Calculated properties

## Al3RhZr3Si2 [P-62m, #189]
DFT (r2SCAN) results
stiffness coefficient c11: 217 GPa
stiffness coefficient c12: 105 GPa
stiffness coefficient c13: 109 GPa
stiffness coefficient c33: 239 GPa
stiffness coefficient c44: 103 GPa